First-principles data

Ir2PdMg3 (Cmmm, orthorhombic) / MS0 / density of states within about 0.2 eV of the Fermi energy 0.487 states/eV per atom
Au3GaBi2 (I4/mmm, tetragonal) / hybrid DFT (HSE06) / density of states within about 0.2 eV of the Fermi energy 0.366 states/eV per atom / elastic modulus C11 79.93 GPa / elastic modulus C12 80.07 GPa / elastic modulus C13 43.88 GPa / elastic modulus C33 148.2 GPa / elastic modulus C44 -5.73 GPa
Rh2CuGe (Fm-3m, cubic) / HSEsol / density of states within about 0.2 eV of the Fermi energy 0.260 states/eV per atom / average Fermi velocity 8.109 10⁵ m/s
Nb2Pd (P4/nmm, tetragonal), in the V2Pd lattice / DFT (r2SCAN) / density of states within about 0.2 eV of the Fermi energy 0.678 states/eV per atom / Drude ħω_p (rms average over x, y and z) 5.947 eV / in-plane Drude plasma frequency 6.249 eV / c-axis Drude plasma frequency 5.292 eV / mean ρ_0 × λ over crystal directions 7.944 10⁻¹⁶ Ω m² / basal-plane resistivity scaling figure of merit (ρ_0λ) 7.058 10⁻¹⁶ Ω m²
Re2MoS4Se2 (P-6m2, hexagonal) / optB86b-vdW / density of states within about 0.2 eV of the Fermi energy 0.622 states/eV per atom / max. atomic spin moment m_s 0.000 μ_B
Zr3Sn (P6_3/mmc, hexagonal) / DFT (LDA) / density of states within about 0.2 eV of the Fermi energy 0.817 states/eV per atom
TiPt2Se6 (P-3m1), at 4 GPa / optB86b-vdW / density of states within about 0.2 eV of the Fermi energy 0.289 states/eV per atom
CaCu2Ge2 (I4/mmm, tetragonal) / optB88-vdW / density of states within about 0.2 eV of the Fermi energy 0.305 states/eV per atom
Y2AsO2 (I4/mmm, tetragonal) / DFT (r2SCAN) / density of states within about 0.2 eV of the Fermi energy 0.152 states/eV per atom
TaSi2C3 (P3m1, trigonal), in the TiSi2C3 lattice / TM / density of states within about 0.2 eV of the Fermi energy 0.374 states/eV per atom
D022 VNi3, uniaxial [001] strain of +0.8% / hybrid DFT (HSE06) / density of states within about 0.2 eV of the Fermi energy 0.358 states/eV per atom / average Fermi velocity 4.557 10⁵ m/s / strain energy 0.469 meV atom⁻¹ / uniaxial tensile stress (negative in compression) 1.814 GPa
TaW3 (Immm, orthorhombic), (001) plane strained biaxially by +1% / r2SCAN+SOC / density of states within about 0.2 eV of the Fermi energy 0.335 states/eV per atom / average Fermi velocity 7.485 10⁵ m/s / strain energy 4.723 meV atom⁻¹ / half-trace of the in-plane stress tensor (compression negative) 4.450 GPa
AgAuSn8 (C222) / HISS / density of states within about 0.2 eV of the Fermi energy 0.385 states/eV per atom
MoGe (P2_13, cubic) / hybrid DFT (HSE06) / density of states within about 0.2 eV of the Fermi energy 0.521 states/eV per atom
Nb3Mo3NiAl (Pmm2) / hybrid DFT (HSE06) / density of states within about 0.2 eV of the Fermi energy 0.849 states/eV per atom
AlB2-type TaB2 (P6/mmm), +2.4% biaxial strain in the (10-10) plane / DFT-PBEsol / density of states within about 0.2 eV of the Fermi energy 0.358 states/eV per atom / average Fermi velocity 8.321 10⁵ m/s / strain energy 20.76 meV atom⁻¹ / half-trace of the in-plane stress tensor (compression negative) 14.71 GPa